Calculated properties

revPBE+U gives CdCoF4 (space group Cmmm) (FM) a maximum spin magnetic moment on a single atom of 2.684 μB.
PBE predicts that CoCu3Al5 (space group P2/m) (external pressure of 4 GPa) (remark: doubtful) has a maximum spin magnetic moment on a single atom of 0.431 μB.
r2SCAN predicts that Ba5V4O15 (space group P-3m1) has a maximum spin magnetic moment on a single atom of 0.000 μB.
r2SCAN gives Ba2LuVO6 (space group Fm-3m) a maximum spin magnetic moment on a single atom of 0.000 μB.